DFT results

harmonic transition-state theory on RPBE//rev-vdW-DF2 gives the reaction Mo(CH2CHCH2)Cp(CO)2* → Mo(cyclo[CCHCHCHCH])(CH2CHCH2)(CO)2* + H* on Mo(110) precovered with 11.4 H per nm² (in-plane cell area 1.75 nm²) (remark: an adsorbed state may be short-lived; may be too fast, as any rise to the separated fragments isn't counted) a log₁₀ of the forward rate constant k<sub>f</sub> (s⁻¹) at 200 °C of -7.1, a log₁₀ of the forward rate constant k<sub>f</sub> (s⁻¹) at 300 °C of -3.6 and a log₁₀ of the forward rate constant k<sub>f</sub> (s⁻¹) at 400 °C of -1.2.
harmonic transition-state theory on optB88-vdW//rev-vdW-DF2 gives the bond scission of adsorbed CH<sub>3</sub>C(CH<sub>2</sub>)(O)C(CH)CH<sub>2</sub> that gives CH<sub>3</sub>C(CH)(O)C(CH)CH<sub>2</sub>* and H* on ruthenium (10-11) (remark: the same calculation in rev-vdW-DF2 missed its lab check on barriers) a log₁₀ of the forward rate constant k<sub>f</sub> (s⁻¹) at 200 °C of 6.9, a log₁₀ of the forward rate constant k<sub>f</sub> (s⁻¹) at 300 °C of 8.0, a log₁₀ of the forward rate constant k<sub>f</sub> (s⁻¹) at 400 °C of 8.8 and a log10(k<sub>rev</sub>/s⁻¹) at 300 °C, per site at unit coverages of 7.8.